DFT results

diamond-cubic germanium in No. 227, Ga-S pair (Ga(Ge)–S(Ge)), at the measured lattice, charge +1, atom: S with 3 Ge at 2.48 to 2.49 Å and 1 Ga at 2.60 Å, part of the defect by r²SCAN ΔSCF (remark: such values missed their lab check, which had only other elements; one k-point can split like atoms by about 0.3 eV) => initial-state part of the S 2p shift (relative to S on Ge's site at charge 0) 0.90 eV